Calculated properties

Calculations on tetragonal Pd9SnSb2 [#123] with DFT (r2SCAN) yield a volume-specific absorption cross-section σ_abs/V of a small sphere in H₂O (400–700 nm) of 14 μm²/μm³ and a volume-specific absorption cross-section σ_abs/V of a small sphere in H₂O (700–1350 nm) of 3.2 μm²/μm³.
Calculations on Sb3Te2Se2 [C2/m] with r2SCAN+rVV10 yield a volume-specific absorption cross-section σ_abs/V of a small sphere in H₂O (400–700 nm) of 10 μm²/μm³ and a volume-specific absorption cross-section σ_abs/V of a small sphere in H₂O (700–1350 nm) of 3.7 μm²/μm³.
With DFT (r2SCAN), we obtain for orthorhombic Sc6Cu5Ag [#65] a volume-specific absorption cross-section σ_abs/V of a small sphere in H₂O (400–700 nm) of 27 μm²/μm³ and a volume-specific absorption cross-section σ_abs/V of a small sphere in H₂O (700–1350 nm) of 9.3 μm²/μm³.
With DFT (r2SCAN), we obtain for tetragonal YCo2Ga2B [#123] a volume-specific absorption cross-section σ_abs/V of a small sphere in H₂O (400–700 nm) of 15 μm²/μm³ and a volume-specific absorption cross-section σ_abs/V of a small sphere in H₂O (700–1350 nm) of 7.9 μm²/μm³.
Calculations on orthorhombic Ca3Pd2Ga9 [#71] with DFT (r2SCAN) yield a volume-specific absorption cross-section σ_abs/V of a small sphere in H₂O (400–700 nm) of 13 μm²/μm³ and a volume-specific absorption cross-section σ_abs/V of a small sphere in H₂O (700–1350 nm) of 3.9 μm²/μm³.
With DFT (r2SCAN), we obtain for hexagonal HfZn5 [#189] a volume-specific absorption cross-section σ_abs/V of a small sphere in H₂O (400–700 nm) of 12 μm²/μm³ and a volume-specific absorption cross-section σ_abs/V of a small sphere in H₂O (700–1350 nm) of 5.3 μm²/μm³.
Calculations on orthorhombic TaMo3BeB3 [#38] with DFT (r2SCAN) yield a volume-specific absorption cross-section σ_abs/V of a small sphere in H₂O (400–700 nm) of 13 μm²/μm³ and a volume-specific absorption cross-section σ_abs/V of a small sphere in H₂O (700–1350 nm) of 5.6 μm²/μm³.
With DFT (r2SCAN), we obtain for orthorhombic Ca4Au3Al [#25] a volume-specific absorption cross-section σ_abs/V of a small sphere in H₂O (400–700 nm) of 37 μm²/μm³ and a volume-specific absorption cross-section σ_abs/V of a small sphere in H₂O (700–1350 nm) of 6.2 μm²/μm³.
With DFT (r2SCAN), we obtain for tetragonal Pd9Cu2In [#123] a volume-specific absorption cross-section σ_abs/V of a small sphere in H₂O (400–700 nm) of 19 μm²/μm³ and a volume-specific absorption cross-section σ_abs/V of a small sphere in H₂O (700–1350 nm) of 3.8 μm²/μm³.
Calculations on orthorhombic Ba6MgAg5 [#65] with DFT (r2SCAN) yield a volume-specific absorption cross-section σ_abs/V of a small sphere in H₂O (400–700 nm) of 21 μm²/μm³ and a volume-specific absorption cross-section σ_abs/V of a small sphere in H₂O (700–1350 nm) of 17 μm²/μm³.
With DFT (r2SCAN), we obtain for orthorhombic Sr4CuIn3 [#25] a volume-specific absorption cross-section σ_abs/V of a small sphere in H₂O (400–700 nm) of 32 μm²/μm³ and a volume-specific absorption cross-section σ_abs/V of a small sphere in H₂O (700–1350 nm) of 8.3 μm²/μm³.
Calculations on orthorhombic V2Rh3Ir3 [#38] with DFT (r2SCAN) yield a volume-specific absorption cross-section σ_abs/V of a small sphere in H₂O (400–700 nm) of 5.4 μm²/μm³ and a volume-specific absorption cross-section σ_abs/V of a small sphere in H₂O (700–1350 nm) of 2.1 μm²/μm³.